Calculated properties

| Crystal | Space group | Method | Surface energy [J/m2] |
|---|---|---|---|
| LaSbSe (0 0 1) surface | I4/mmm | r2SCAN+rVV10 | 0.66 |